First-principles data

At the OFR2 level, Sn substituting for V in A15 V3Ge (space group Pm-3n) (1 in 24) shows a DOS within ~0.4 eV of EF of 0.948 states/eV per atom.
According to PBEsol+DMFT, the point defect Ta_Ti in γ′-Co3Ti (1 in 8) has a maximum long-time d-shell magnetic moment in the paramagnetic phase of 0.371 Bohr magnetons and a maximum instantaneous local moment of a d shell of 1.615 Bohr magnetons.
At the PBEsol level, a (11-20) slab of WTiN2 (space group P3m1, no. 156) (6.1 Å film) shows a surface energy γ of 1.56 J/m2.
At the AM05 level, Sc3RhIn3Sn2 (space group P31m) shows a DOS within ~0.4 eV of EF of 0.480 states/eV per atom.
At the PET-MAD-S 1.6 (machine-learned potential) level, Zr2AgIn (space group P4/mmm) shows an atomic volume of 20.8 Å³ per atom.
At the r²SCAN level, Hf2Sb (space group Fmmm, no. 69) shows an atomic volume of 21.8 Å³ per atom.
According to r²SCAN, the neutral point defect Vac_In (site 3 of 3) in AlInP2 (space group Pmm2, no. 25) (24-atom cell) has a theoretical HOMO-LUMO gap of 0.000 eV.
According to LDA+U, a (010) slab of güggenite (Cu2MgO3) (4.7 Å film) has a work function Φ of 6.20 eV.
At the PBEsol level, Mg4SeSTe2 (space group I-4, no. 82) shows a longitudinal wave speed cL in a polycrystal of 4.291 km/s, a transverse elastic wave velocity in the polycrystal of 2.019 km/s and a Debye temperature ΘD from the average sound velocity of 221.6 K.
At the rev-vdW-DF2 level, Sn substituting for Sb in Hf4SbAs2P (space group P-6m2) (1 in 4) (remark: doubtful: it includes the strain energy of another functional's geometry) shows a substitution energy E_sub of 0.62 eV.
At the PBEsol level, the point defect P_Te (site 3 of 4) in ZnCd5S2Te4 (space group P1, no. 1) (1 in 8) shows a substitution energy E_sub of 1.25 eV.
According to vdW-DF2, a neutral Ag-on-Pd antisite in Pd2AgZn (space group Fm-3m) (32-atom cell, from the pure elements) has a formation energy of 0.65 eV.